Formula; System; Method; Remark; Hf 4f7/2 core-level shift with respect to the substrate line [eV]
clean m-HfO2(-111); "surface Hf atom (bonded to 6 O and H; 1.4 Å below the adsorbate-free surface's top heavy atom) beside intact adsorbed SiH2(NHtBu)2, coverage 0.76 × 10¹⁴ cm⁻²"; HSE06 ΔSCF on r2SCAN+rVV10 geometries; "its lab check passed, but had no case like this; at best metastable, as a reacted form is lower; less sure for a transition metal in a compound"; 0.06